Calculated properties

Formula & Symmetry & System & Theory & Remark & Result \\
\hline
ScSb5Se3Te6 & Cm & sheet, 1 layer & HSE06+D3 & - & average nearest-neighbor distance ⟨dNN⟩ 2.863 angstrom; z_max − z_min of the atomic positions 7.123 angstrom; lattice parameter a 4.125 angstrom; unit cell dimension b 21.61 angstrom \\
Ir₂RhCo₄Ni & P4/mmm, No. 123 & - & DFT (PBEsol) & - & lattice parameter a 3.638 angstrom; unit-cell parameter c 7.036 angstrom \\
fcc elemental iron & - & substitutional Co atom, with 12.5% cobalt & DFT (PBEsol) & doubtful & N(E) within ~0.4 eV of EF 1.523 states/eV per atom; spin polarisation in the vicinity of the Fermi level 3.77 %; total magnetization of the cell 3.052 Bohr magnetons; highest spin moment of any atom 1.584 Bohr magnetons \\
BaSr₃Sb₂O(100) slab & I4mm, No. 107 & 12.4 Å thin film & DFT (r2SCAN) & - & average nearest-neighbor distance ⟨dNN⟩ 2.856 angstrom; slab thickness d between the centres of the outermost atoms 10.51 angstrom; minimum atomic pair distance r_min 2.450 angstrom \\